First-principles data

r2SCAN gives tetragonal Sc2Fe5GeB2 [P4/mbm] an E_form of -0.22 eV atom⁻¹.
r2SCAN gives tetragonal Ti2RhGa [P4/mmm] a shear modulus of elasticity of 40.5 GPa, an elastic modulus of 112 GPa, a Poisson's ratio of 0.38, a theoretical density of 7.37 g/cm3, a bulk modulus of elasticity of 153 GPa and an A_U of 3.8.